Calculated properties

scalar-relativistic Hartree-Fock gives the Ga + Rb system (two neutral atoms in free space) (lowest-lying state found, central collision (b = 0), energy in the centre-of-mass frame) (remark: not checked against measurements) a distance of closest approach r$_0$ at E = 1 eV of 2.527 Å, a distance of closest approach r$_0$ at E = 3 eV of 2.171 Å, a distance of closest approach r$_0$ at E = 10 eV of 1.756 Å, a distance of closest approach r$_0$ at E = 30 eV of 1.413 Å, a distance of closest approach r$_0$ at E = 100 eV of 1.081 Å and a distance of closest approach r$_0$ at E = 300 eV of 0.825 Å.

scalar-relativistic r²SCAN predicts that the Kr + Pt system (two neutral atoms in free space) (lowest-lying state found, central collision (b = 0), energy in the centre-of-mass frame) (remark: not checked against measurements) has a distance of closest approach r$_0$ at E = 300 eV of 0.944 Å, a distance of closest approach r$_0$ at E = 1000 eV of 0.701 Å and a distance of closest approach r$_0$ at E = 3000 eV of 0.514 Å.

scalar-relativistic PBE0 gives the C + Se system (two neutral atoms in free space) (lowest-lying state found, central collision (b = 0), energy in the centre-of-mass frame) (remark: not checked against measurements) a distance of closest approach r$_0$ at E = 1 eV of 1.276 Å, a distance of closest approach r$_0$ at E = 3 eV of 1.241 Å, a distance of closest approach r$_0$ at E = 10 eV of 1.151 Å, a distance of closest approach r$_0$ at E = 30 eV of 1.008 Å, a distance of closest approach r$_0$ at E = 100 eV of 0.788 Å and a distance of closest approach r$_0$ at E = 300 eV of 0.566 Å.

scalar-relativistic PBE0 gives the Fe + Y system (two neutral atoms in free space) (lowest-lying state found, central collision (b = 0), energy in the centre-of-mass frame) (remark: not checked against measurements) a distance of closest approach r$_0$ at E = 1000 eV of 0.586 Å and a distance of closest approach r$_0$ at E = 3000 eV of 0.4066 Å.

scalar-relativistic MP2 predicts that the S + Nb system (two neutral atoms in free space) (lowest-lying state found, central collision (b = 0), energy in the centre-of-mass frame) (remark: not checked against measurements) has a distance of closest approach r$_0$ at E = 1000 eV of 0.535 Å and a distance of closest approach r$_0$ at E = 3000 eV of 0.3639 Å.

scalar-relativistic PBE0 gives an isolated pair of neutral Si and Hg atoms (lowest electronic state found, head-on collision, by centre-of-mass energy) (remark: not checked against measurements) a distance of closest approach r$_0$ at E = 1 eV of 1.974 Å, a distance of closest approach r$_0$ at E = 3 eV of 1.824 Å, a distance of closest approach r$_0$ at E = 10 eV of 1.589 Å, a distance of closest approach r$_0$ at E = 30 eV of 1.339 Å, a distance of closest approach r$_0$ at E = 100 eV of 1.063 Å and a distance of closest approach r$_0$ at E = 300 eV of 0.827 Å.

scalar-relativistic PBE0 gives the Tl + Bi system (two neutral atoms in free space) (lowest-lying state found, central collision (b = 0), energy in the centre-of-mass frame) (remark: not checked against measurements) a distance of closest approach r$_0$ at E = 300 eV of 1.086 Å, a distance of closest approach r$_0$ at E = 1000 eV of 0.824 Å and a distance of closest approach r$_0$ at E = 3000 eV of 0.614 Å.

scalar-relativistic CCSD(T) predicts that the Li + Tl system (two neutral atoms in free space) (lowest-lying state found, central collision (b = 0), energy in the centre-of-mass frame) (remark: not checked against measurements; lacks spin-orbit coupling, which matters here) has a distance of closest approach r$_0$ at E = 1 eV of 1.953 Å, a distance of closest approach r$_0$ at E = 3 eV of 1.695 Å, a distance of closest approach r$_0$ at E = 10 eV of 1.369 Å, a distance of closest approach r$_0$ at E = 30 eV of 1.079 Å and a distance of closest approach r$_0$ at E = 100 eV of 0.794 Å.

scalar-relativistic ωB97M-V predicts that the Ca + Pd system (two neutral atoms in free space) (lowest-lying state found, central collision (b = 0), energy in the centre-of-mass frame) (remark: not checked against measurements) has a distance of closest approach r$_0$ at E = 1 eV of 1.813 Å, a distance of closest approach r$_0$ at E = 3 eV of 1.700 Å, a distance of closest approach r$_0$ at E = 10 eV of 1.507 Å, a distance of closest approach r$_0$ at E = 30 eV of 1.290 Å, a distance of closest approach r$_0$ at E = 100 eV of 1.031 Å and a distance of closest approach r$_0$ at E = 300 eV of 0.807 Å.

scalar-relativistic PBE0 gives an isolated pair of neutral F and Br atoms (lowest electronic state found, head-on collision, by centre-of-mass energy) (remark: not checked against measurements) a distance of closest approach r$_0$ at E = 1 eV of 1.391 Å, a distance of closest approach r$_0$ at E = 3 eV of 1.332 Å, a distance of closest approach r$_0$ at E = 10 eV of 1.209 Å, a distance of closest approach r$_0$ at E = 30 eV of 1.049 Å, a distance of closest approach r$_0$ at E = 100 eV of 0.845 Å and a distance of closest approach r$_0$ at E = 300 eV of 0.644 Å.

scalar-relativistic r²SCAN predicts that the Ti + Te system (two neutral atoms in free space) (lowest-lying state found, central collision (b = 0), energy in the centre-of-mass frame) (remark: not checked against measurements) has a distance of closest approach r$_0$ at E = 300 eV of 0.862 Å, a distance of closest approach r$_0$ at E = 1000 eV of 0.611 Å and a distance of closest approach r$_0$ at E = 3000 eV of 0.4253 Å.

scalar-relativistic LDA predicts that an isolated pair of neutral Na and Br atoms (lowest electronic state found, head-on collision, by centre-of-mass energy) (remark: not checked against measurements) has a distance of closest approach r$_0$ at E = 1 eV of 1.714 Å, a distance of closest approach r$_0$ at E = 3 eV of 1.634 Å, a distance of closest approach r$_0$ at E = 10 eV of 1.450 Å, a distance of closest approach r$_0$ at E = 30 eV of 1.187 Å, a distance of closest approach r$_0$ at E = 100 eV of 0.897 Å and a distance of closest approach r$_0$ at E = 300 eV of 0.680 Å.

scalar-relativistic ωB97M-V gives the Na + Nb system (two neutral atoms in free space) (lowest-lying state found, central collision (b = 0), energy in the centre-of-mass frame) (remark: not checked against measurements) a distance of closest approach r$_0$ at E = 1 eV of 2.092 Å, a distance of closest approach r$_0$ at E = 3 eV of 1.851 Å, a distance of closest approach r$_0$ at E = 10 eV of 1.530 Å, a distance of closest approach r$_0$ at E = 30 eV of 1.260 Å, a distance of closest approach r$_0$ at E = 100 eV of 0.948 Å and a distance of closest approach r$_0$ at E = 300 eV of 0.698 Å.

scalar-relativistic MP2 gives an isolated pair of neutral As and Au atoms (lowest electronic state found, head-on collision, by centre-of-mass energy) (remark: not checked against measurements) a distance of closest approach r$_0$ at E = 1000 eV of 0.685 Å and a distance of closest approach r$_0$ at E = 3000 eV of 0.505 Å.

scalar-relativistic r²SCAN gives the Ag + Re system (two neutral atoms in free space) (lowest-lying state found, central collision (b = 0), energy in the centre-of-mass frame) (remark: not checked against measurements) a distance of closest approach r$_0$ at E = 300 eV of 0.966 Å, a distance of closest approach r$_0$ at E = 1000 eV of 0.733 Å and a distance of closest approach r$_0$ at E = 3000 eV of 0.540 Å.

scalar-relativistic Hartree-Fock predicts that the Na + Se system (two neutral atoms in free space) (lowest-lying state found, central collision (b = 0), energy in the centre-of-mass frame) (remark: not checked against measurements) has a distance of closest approach r$_0$ at E = 1 eV of 1.963 Å, a distance of closest approach r$_0$ at E = 3 eV of 1.786 Å, a distance of closest approach r$_0$ at E = 10 eV of 1.502 Å, a distance of closest approach r$_0$ at E = 30 eV of 1.185 Å, a distance of closest approach r$_0$ at E = 100 eV of 0.894 Å and a distance of closest approach r$_0$ at E = 300 eV of 0.678 Å.

scalar-relativistic PBE0 predicts that the Sn + Cs system (two neutral atoms in free space) (lowest-lying state found, central collision (b = 0), energy in the centre-of-mass frame) (remark: not checked against measurements) has a distance of closest approach r$_0$ at E = 1000 eV of 0.743 Å and a distance of closest approach r$_0$ at E = 3000 eV of 0.534 Å.

scalar-relativistic CCSD(T) gives the Mo + Te system (two neutral atoms in free space) (lowest-lying state found, central collision (b = 0), energy in the centre-of-mass frame) (remark: not checked against measurements) a distance of closest approach r$_0$ at E = 1 eV of 2.005 Å, a distance of closest approach r$_0$ at E = 3 eV of 1.918 Å, a distance of closest approach r$_0$ at E = 10 eV of 1.746 Å, a distance of closest approach r$_0$ at E = 30 eV of 1.531 Å, a distance of closest approach r$_0$ at E = 100 eV of 1.235 Å and a distance of closest approach r$_0$ at E = 300 eV of 0.963 Å.

scalar-relativistic PBE0 gives an isolated pair of neutral P and Cr atoms (lowest electronic state found, head-on collision, by centre-of-mass energy) (remark: not checked against measurements) a distance of closest approach r$_0$ at E = 1000 eV of 0.4537 Å and a distance of closest approach r$_0$ at E = 3000 eV of 0.2985 Å.

scalar-relativistic ωB97M-V gives the Nb + Cs system (two neutral atoms in free space) (lowest-lying state found, central collision (b = 0), energy in the centre-of-mass frame) (remark: not checked against measurements) a distance of closest approach r$_0$ at E = 1 eV of 2.292 Å, a distance of closest approach r$_0$ at E = 3 eV of 2.101 Å, a distance of closest approach r$_0$ at E = 10 eV of 1.843 Å, a distance of closest approach r$_0$ at E = 30 eV of 1.575 Å, a distance of closest approach r$_0$ at E = 100 eV of 1.266 Å and a distance of closest approach r$_0$ at E = 300 eV of 0.981 Å.

scalar-relativistic LDA predicts that an isolated pair of neutral Ga and Cs atoms (lowest electronic state found, head-on collision, by centre-of-mass energy) (remark: not checked against measurements) has a distance of closest approach r$_0$ at E = 1 eV of 2.279 Å, a distance of closest approach r$_0$ at E = 3 eV of 2.073 Å, a distance of closest approach r$_0$ at E = 10 eV of 1.771 Å, a distance of closest approach r$_0$ at E = 30 eV of 1.473 Å, a distance of closest approach r$_0$ at E = 100 eV of 1.152 Å and a distance of closest approach r$_0$ at E = 300 eV of 0.898 Å.

scalar-relativistic r²SCAN predicts that the C + Re system (two neutral atoms in free space) (lowest-lying state found, central collision (b = 0), energy in the centre-of-mass frame) (remark: not checked against measurements; lacks spin-orbit coupling, which matters here) has a distance of closest approach r$_0$ at E = 1 eV of 1.303 Å, a distance of closest approach r$_0$ at E = 3 eV of 1.267 Å, a distance of closest approach r$_0$ at E = 10 eV of 1.178 Å, a distance of closest approach r$_0$ at E = 30 eV of 1.038 Å and a distance of closest approach r$_0$ at E = 100 eV of 0.838 Å.

scalar-relativistic CCSD(T) predicts that the Cu + Ag system (two neutral atoms in free space) (lowest-lying state found, central collision (b = 0), energy in the centre-of-mass frame) (remark: not checked against measurements) has a distance of closest approach r$_0$ at E = 1 eV of 1.837 Å, a distance of closest approach r$_0$ at E = 3 eV of 1.737 Å, a distance of closest approach r$_0$ at E = 10 eV of 1.557 Å, a distance of closest approach r$_0$ at E = 30 eV of 1.344 Å and a distance of closest approach r$_0$ at E = 100 eV of 1.084 Å.

scalar-relativistic CCSD(T) predicts that the Mg + La system (two neutral atoms in free space) (lowest-lying state found, central collision (b = 0), energy in the centre-of-mass frame) (remark: not checked against measurements) has a distance of closest approach r$_0$ at E = 3 eV of 2.166 Å, a distance of closest approach r$_0$ at E = 10 eV of 1.766 Å, a distance of closest approach r$_0$ at E = 30 eV of 1.436 Å, a distance of closest approach r$_0$ at E = 100 eV of 1.062 Å, a distance of closest approach r$_0$ at E = 300 eV of 0.782 Å and a distance of closest approach r$_0$ at E = 1000 eV of 0.540 Å.